formula, symmetry, case, theory, remark, result
4H-SiC, P6_3mc, "C–Al defect pair (C_i–Al_Si), polytype 4H, defect charge +3, Si position with 4-fold C coordination at 1.88-1.89 Å", DFT (r2SCAN), such values missed their lab check; the frozen core may make Si's shifts 10 to 20% too large, "initial-state Si 2p binding-energy shift from the perfect crystal (mean over 2 atoms 3.0 Å from the defect's centre) 1.50 eV; initial-state Si 2p binding-energy shift from the perfect crystal (one atom 3.1 Å from the defect's centre) 2.15 eV; initial-state Si 2p binding-energy shift from the perfect crystal (mean over 2 atoms 3.2 Å from the defect's centre) 1.56 eV; initial-state Si 2p binding-energy shift from the perfect crystal (mean over 2 atoms 3.3 Å from the defect's centre, the lower in value of 2 sorts there) 1.10 eV; initial-state Si 2p binding-energy shift from the perfect crystal (one atom 3.3 Å from the defect's centre, the higher in value of 2 sorts there) 1.59 eV"
densified amorphous SiO2, -, "reaction Si-O + H2 → Si-H + H-O of one molecule with one Si-O bond, at one 1.62 Å bond picked as typical, with the attacked Si bonded to 4 O, and the leaving O to 2 Si at an angle of 137° to the bond", PBE0-D3(BJ) on r2SCAN+rVV10 geometries, not checked against measurements; the glass is a bond-switching model, energy of the molecule beside the bond before it reacts (relative to the free gas and the empty glass) 0.41 eV
Ru(11-22) slab, P6_3/mmc, "outermost Ru atom of a relaxed 1×1 slab, thickness 16.0 Å, interlayer spacing 1.14 Å at the cleavage plane", DFT (r2SCAN), -, outward displacement from the bulk site -0.14 Å; lateral displacement from the bulk site 0.03 Å; Bader charge -0.06 e; shortest Ru-Ru distance 2.516 Å
cubic BAs, F-43m, "Y-for-B substitution (YB), charge state +2, off-center Y, free-carrier scattering neglected, defect concentration 1×10²⁰ cm⁻³", r2SCAN + T-matrix and Boltzmann transport, "this method missed its lab check on dopants that give free carriers; rough, as its electronic state depends on the k-points; sensitive to a small gap between the defect's levels", mean phonon-defect scattering rate from the mass change alone (1.5 THz) 0.29 ns⁻¹; mean phonon-defect scattering rate from the mass change alone (2 THz) 1.1 ns⁻¹; mean phonon-defect scattering rate from the mass change alone (3 THz) 11 ns⁻¹; mean phonon-defect scattering rate from the mass change alone (4 THz) 78 ns⁻¹; mean phonon-defect scattering rate from the mass change alone (6 THz) 30 ns⁻¹; mean phonon-defect scattering rate from the mass change alone (8 THz) 28 ns⁻¹
reaction SiH2I2* → SiH2I* + I* on Co/Si-terminated CoSi(100) precovered with 5.1 I per nm², -, slab area 1.17 × 10⁻¹⁴ cm² per cell, harmonic transition-state theory on rev-vdW-DF2, "this method missed its lab check on clean surfaces' barriers; the layer rearranges into a higher form than its reference, and a lower one may exist; the search may have missed a lower arrangement of the layer; only an estimate, as no saddle converged", "log10 of the backward rate constant in s⁻¹ (300 °C, per site at unit coverages) 8.4"
amorphous gallium zinc oxide with an atomic Ga:Zn ratio of 1:2, -, "O atom (bonded to 3 Ga; 3.97 Å from the defect) at an O vacancy with one H 2.6 Å away (charge -1; as H on metal; the missing O was bonded to 4 Zn; the metals nearest to the vacant site are Zn at 1.5 Å, Zn at 1.6 Å, Zn at 1.8 Å, Zn at 2.1 Å and Zn at 3.5 Å)", DFT (r2SCAN), "such values missed their lab check; a learned potential made the glass; metals trap two of the electrons, and in HSE06 such forms are almost never as stable as charge +1", quadrupole coupling C_Q of ¹⁷O 4.88 MHz; field-gradient asymmetry η 0.03
H2 on Rh(111) with 4.0 preadsorbed CHC per nm², -, slab area 1.01 × 10⁻¹⁴ cm² per cell, optB88-vdW//rev-vdW-DF2, the same calculation in rev-vdW-DF2 missed its lab check on clean surfaces; the surface itself rearranges; an adsorbed state may be short-lived; it may split as it lands, change in adsorption energy from the clean surface (positive if weaker) 0.15 eV
amorphous In-Ga-Zn oxide (In:Ga:Zn = 2:1:1), -, "O atom (neighbours In at 2.10 Å (which has 6 O), Zn at 2.11 Å (4 O), In at 2.13 Å (6 O), In at 2.15 Å (5 O)), defect-free, quenched sample 7, 1 eV broadening, energy scale calibrated to ZnO's measured peak", r2SCAN with a full core hole, such values missed their lab check; a learned potential made the glass, onset of the O K-edge absorption (where the cross-section reaches 0.25 Mb) 531.57 eV; centroid of the O K-edge absorption (over 528 to 548 eV) 538.42 eV; peak energy of the O K-edge absorption (1st of 2 peaks) 534.1 eV; peak energy of the O K-edge absorption (2nd of 2 peaks) 538.2 eV
Si(110) slab with H atoms on the remaining surface sites, -, "band of the Si-H stretch of SiH bonded to three Si (4 modes per cell) at the reacting site after the step SiCl4(g) → SiCl3* + Cl* (at two bonded surface atoms (bare Si and bare Si)), computational cell 1.3 nm² in area", r2SCAN+rVV10, the product may have lower forms, harmonic wavenumber (intensity-weighted mean) 2192 cm-1; anharmonic wavenumber (Morse estimate) 2114 cm-1; harmonic wavenumber with D in place of H 1576 cm-1
surface reaction SiH3Cl* → SiH2Cl* + H* on silicon-terminated NbSi2(10-12) precovered with 3.9 N(CH3)2/nm², -, slab area 1.53 × 10⁻¹⁴ cm² per cell, r2SCAN+rVV10//rev-vdW-DF2, "the same calculation in rev-vdW-DF2 missed its lab check on clean surfaces' barriers; the layer rearranges into a higher form than its reference, and a lower one may exist; any barrier to entering the layer is left out", energy of the transition state relative to the gas-phase reactant -0.16 eV
amorphous gallium zinc oxide with an atomic Ga:Zn ratio of 5:1, -, "Ga atom (bonded to 4 O; to 5 O without the defect; 3.87 Å from the defect) at an O vacancy (charge +2; the missing O was bonded to 2 Ga and 1 Zn; nearest metals Ga at 1.8 Å, Zn at 2.4 Å, Ga at 2.5 Å, Ga at 3.2 Å and Ga at 3.5 Å)", DFT (r2SCAN), "not checked against measurements; a learned potential made the glass; without the cell's charged background, about 0.2 eV higher per unit of positive charge; with the core hole its sign may differ", initial-state Ga 1s binding-energy shift (relative to its element's mean in the defect-free film) 0.28 eV; initial-state Ga 1s binding-energy shift (relative to the same atom without the defect) 0.21 eV
clean GaSb(110) surface, -, "etch step *SbH2 + *SbH → *Sb + SbH3(g) (SbH3 forming from SbH2 and a neighbouring SbH; once the site has reacted with 3 HBr), simulation box with 1.58 nm² in-plane area", r2SCAN+rVV10, the initial surface may have a lower form; the path doesn't form the gaseous product, zero-point correction to the activation barrier -0.06 eV